First-principles data

Compound; Symmetry; Theory; Density [g/cm³]; Formation energy ΔEcp relative to the most competing phases [meV atom⁻¹]; Cohesive energy Ec [eV per atom]; Fermi-level density of states [per eV per atom]
Hf3SiB4; P-6m2; r2SCAN; 10.58; 99; 6.98; 0.16